DFT results

[r2SCAN+D3(BJ)] monoclinic Sc₂SbAsS₆ (Pm): cell volume per atom = 22.3 Å³ per atom
[HSE06] Al3PAs2 (C2), (100) surface, 11.9 Å film: ionisation energy = 5.92 eV
[LDA] trigonal TiSn₃S₈ (titanium tin sulfide) (P3̄m1), antimony atom occupying a sulfur lattice site (Sb_S) (site 3 of 4), 1/24 substitution (remark: doubtful: the moment doesn't fit the electron count, so bands are partly filled on this k-mesh): net spin magnetization integrated over the cell = 0.702 μB, largest local spin magnetic moment μ_spin = 0.104 μB
[r2SCAN] Ti2PdZn (F-43m), Ga substituting for Zn, 1 in 8: lattice constant a = 6.268 angstrom, average bond length at the dopant site (8 nearest neighbors) = 2.726 angstrom, relative change in volume per atom = 0.282 %
[TM] V6CrGa (Pm-3), Si substituting for Ga, 1 in 4 (remark: doubtful: it includes the strain energy of another functional's geometry): substitutional energy = -1.18 eV
[LDA] orthorhombic W₂SiC (Pmm2): N(E) within ~0.4 eV of EF = 0.540 states/eV per atom
[SevenNet-0 (machine-learned potential)] rhombohedral LiBa₅Nb₄O₁₅ (lithium barium niobium oxide) (R3̄m), sulfur atom occupying an oxygen lattice site (S_O) (site 1 of 3), 1/15 substitution: substitutional energy = 3.02 eV
[SevenNet-l3i5 (machine-learned potential)] trigonal KAgZrF₆ (potassium silver zirconium fluoride) (P312): ΔEf = -2.99 eV atom⁻¹